Computed values

## InGaZnO4 in the amorphous phase, O atom (bonded to 3 In; 3.17 Å from the defect) at an O vacancy (charge +2; the missing O was bonded to 3 In and 1 Zn; nearest metals In at 2.1 Å, Zn at 2.2 Å, In at 2.4 Å, In at 2.9 Å and Ga at 3.0 Å)
LAK on r2SCAN geometries results
remark: such values missed their lab check; a learned potential made the glass
quadrupole coupling C_Q of ¹⁷O: 5.24 MHz